Computed values

## clean Ru(0001) vs. β-Si₃N₄(0001) (6.0 OH/nm², 6.0 NH/nm²), initial uptake of tricarbonyl(trimethylenemethane)ruthenium after the inhibitor (dimethylamino)trimethylsilane (100 Pa; a full layer wherever it stays), precursor pressure of 10 Pa
transition-state theory on rev-vdW-DF2//r2SCAN+rVV10 (no better than guessing on published processes) results
remark: this method missed its lab check on sticking probabilities; first steps on ideal surfaces, not a film's selectivity; the limits are for a further step that takes 1 s or no time; the slab has a lower form; this approach missed its lab check on selectivity; uptake on Ru(0001) is rough; uptake on hydroxylated Si3N4 is rough
lower limit of log10 of the uptake rate on Ru(0001) over that on hydroxylated Si3N4 (150 °C): 11.1
lower limit of log10 of the uptake rate on Ru(0001) over that on hydroxylated Si3N4 (250 °C): 8.8
lower limit of log10 of the uptake rate on Ru(0001) over that on hydroxylated Si3N4 (350 °C): 7.2
upper limit of log10 of the uptake rate on Ru(0001) over that on hydroxylated Si3N4 (150 °C): 19.6
upper limit of log10 of the uptake rate on Ru(0001) over that on hydroxylated Si3N4 (250 °C): 15.5
upper limit of log10 of the uptake rate on Ru(0001) over that on hydroxylated Si3N4 (350 °C): 12.8